Calculated properties

HSE06 gives Al8P5Sb3 (space group Pm) (+0.75% biaxial strain in the (010) plane) a mean atomic volume of 23.7 Å³/atom. r2SCAN gives ordered FrTlI<sub>1.5</sub>Br<sub>0.5</sub> (space group Pm, #6) a D<sub>calc</sub> of 5.432 g/cc, a ⟨d<sub>NN</sub>⟩ of 3.562 Å, a lattice constant a of 9.011 Å, a unit-cell edge length b of 5.204 Å, a cell parameter along the c axis of 9.086 Å and a conventional unit cell angle β of 109.3 deg. r2SCAN gives YAgS2 (space group P2/m) a calculated E<sub>g</sub>^dir of 2.402 eV. r2SCAN+rVV10 predicts that In<sub>5</sub>AlP<sub>6</sub> (space group P3m1, #156) has a reciprocal of the direction-averaged inverse hole effective mass of 0.254 m₀. rVV10 gives ordered W<sub>0.5</sub>Mo<sub>0.5</sub>Se<sub>2</sub> (space group Cm, #8) (at p = 6 GPa) a min. optical phonon freq. at Γ (imag. as negative) of 99.26 1/cm. r2SCAN predicts that ordered KI<sub>1.5</sub>Br<sub>0.5</sub> (space group C2/m, #12) (remark: doubtful) has an electron band mass of 0.90 m₀. PET-OMat-S (machine-learned potential) gives Rh<sub>2</sub>PtCoAl<sub>4</sub> (space group R-3m, #166) a min. optical phonon freq. at Γ (imag. as negative) of 113.7 1/cm. SG4 predicts that Ga3AlN3Sb (space group P3m1) has a mean atomic volume of 14.6 Å³/atom.